ordered Sr2SnSi0.5Ge1.5 (Cm)
functional: DFT-PBEsol
electronic density of states near the Fermi level (within about 0.4 eV): 0.393 states/eV per atom
isotropic shear modulus μ (Hill approximation): 27.60 GPa
modulus of elasticity (Hill average): 68.71 GPa
maximum phonon frequency at Γ (simulation cell): 333.5 cm⁻¹
alloy formation enthalpy from the Cmmm parent compounds Sr2SnGe2 and Sr2SnSi2: 1.512 meV atom⁻¹
Poisson's ratio (Voigt–Reuss–Hill average): 0.245

MgZnAl (Cmcm)
functional: optB88-vdW
electronic density of states near the Fermi level (within about 0.2 eV): 0.327 states/eV per atom

cadmium oxide (Fm-3m)
functional: DFT-PBEsol
C44: 46.27 GPa
Poisson's ratio (Voigt–Reuss–Hill average): 0.351
polycrystalline longitudinal sound velocity: 5.061 km/s
shear sound speed (polycrystalline): 2.426 km/s
Debye temperature Θ_D from the average sound velocity: 345.4 K
expt.: Debye temperature 255 K (NaCl structure, diffraction, neutral-atom scattering factors, X-ray Debye-Waller factors)

ordered Ga0.75Al0.25P0.75Sb0.25 (R3m)
functional: GFN1-xTB (tight binding)
Debye temperature Θ_D from the average sound velocity: 323.8 K

ordered ZnS0.4Se0.2Te0.4 (Cm), ε_biax = -2% in the (001) plane
functional: r2SCAN+rVV10
atomic volume: 22.7 Å3/atom

ordered CaZr0.5Ti0.5N2 (P4mm)
functional: DFT-PBEsol
lowest ω_opt(Γ) (< 0 if imaginary): 72.65 cm⁻¹

ordered W0.625Mo0.375 (P4/mmm)
functional: HSEsol+SOC
electronic density of states near the Fermi level (within about 0.2 eV): 0.353 states/eV per atom

TaW3 (Cmcm)
functional: HISS
electronic density of states near the Fermi level (within about 0.2 eV): 0.250 states/eV per atom